W2GaC in R3m, (0001)-plane biaxial strain: -1.2% by vdW-DF-cx → density of states within about 0.2 eV of the Fermi energy 0.585 states/eV per atom, average Fermi velocity 3.995 10⁵ m/s
Sc2Au2C in R-3m by DFT (r2SCAN) → density of states within about 0.2 eV of the Fermi energy 0.212 states/eV per atom, polarization-averaged intraband plasma energy 3.227 eV, in-plane Drude plasma frequency 3.464 eV, c-axis unscreened plasma energy 2.690 eV, bulk resistivity × MFP, directional mean 29.44 10⁻¹⁶ Ω m², basal-plane resistivity scaling figure of merit (ρ0λ) 28.54 10⁻¹⁶ Ω m²
Ti3Ru in Immm, (001)-plane biaxial strain: +2% by DFT (PBEsol) → density of states within about 0.2 eV of the Fermi energy 1.121 states/eV per atom, average Fermi velocity 2.640 10⁵ m/s, E_strained − E_unstrained 10.50 meV atom⁻¹, average in-plane stress (tensile positive) 5.350 GPa
HfTa2N in P4/nmm by DFT (r2SCAN) → density of states within about 0.2 eV of the Fermi energy 0.604 states/eV per atom
Si5C in Imm2 by DFT (r2SCAN) → density of states within about 0.2 eV of the Fermi energy 0.044 states/eV per atom
Sc2TiN2 in R-3m by DFT (LDA) → density of states within about 0.2 eV of the Fermi energy 0.413 states/eV per atom
NbAuAg in Cmme by DFT (r2SCAN) → density of states within about 0.2 eV of the Fermi energy 0.361 states/eV per atom
W2Ta in Cmmm by HSEsol → density of states within about 0.2 eV of the Fermi energy 0.366 states/eV per atom